First-principles data

monoclinic SnSiO₄ (P2₁), -1.5% [001] uniaxial strain
functional: DFT (PBEsol)
effective mass of electrons: 0.59 mₑ